Simulation summary

DFT (LDA) predicts that the (100) surface plane of B2 Mo2 Ta1 in P4/mbm, no. 127 (12.1 Å thin film) has a calculated band gap of 0.0 eV.

sX-LDA predicts that the (100) surface plane of Li1 Na1 Te1 in P4/nmm, no. 129 (11.2 Å thin film) has a calculated band gap of 2.2 eV.

evGW0@r2SCAN gives a nanosheet of 1T-VBr₂ (1 ML) (remark: not the ground state) a calculated band gap of 5.4 eV.

HSEsol predicts that the (110) surface plane of Al1 Ni1 Sc2 in P4/mmm, no. 123 (6.8 Å thin film) has a calculated band gap of 0.0 eV.

DFT-HSE06 gives the (110) surface plane of Ag1 Ir1 Sc2 in Fm-3m, no. 225 (9.3 Å thin film) a calculated band gap of 0.0 eV.

DFT-HSE06 gives a (110) film of CuAu5Sn4 (about 12 Å thick, with In for the outermost Sn) a calculated band gap of 0.0 eV.

DFT-r2SCAN predicts that the (110) surface plane of Ag1 Al3 Ni2 in P4/mmm, no. 123 (10.2 Å thin film) has a calculated band gap of 0.0 eV.

DFT-PBEsol gives Co5 Cu2 V1 in I4/mmm, no. 139 (remark: doubtful) a calculated band gap of 0.0 eV.

DFT-PBEsol predicts that the (010) surface plane of Lu1 O4 Y1 in Cm, no. 8 (3.6 Å thin film) has a calculated band gap of 2.8 eV.

HSE06+D3 predicts that a sheet of Hf3TiS8 in R-3m (3 layers) has a calculated band gap of 1.5 eV.

mBEEF predicts that Au1 Ba2 P1 in R-3m, no. 166 has a calculated band gap of 1.1 eV.

WC predicts that the (11-20) surface plane of In1 P1 Y2 in R-3m, no. 166 (7.7 Å thin film) has a calculated band gap of 0.0 eV.

HISS gives the (11-20) surface of TiIr2RhAl4 in R-3m (10.7 Å film) (remark: not the ground state) a calculated band gap of 0.0 eV.

DFT-r2SCAN gives the (100) surface plane of Cs1 Na1 Po1 in P4/nmm, no. 129 (5.4 Å thin film) a calculated band gap of 1.9 eV.

DFT-HSE06 gives the (110) surface plane of Al2 Rh1 Ru1 in Fm-3m, no. 225 (6.3 Å thin film) a calculated band gap of 0.0 eV.

rVV10 predicts that a nanosheet of Mo3 Se7 Te1 V1 in Cm, no. 8 (1 ML) has a calculated band gap of 0.0 eV.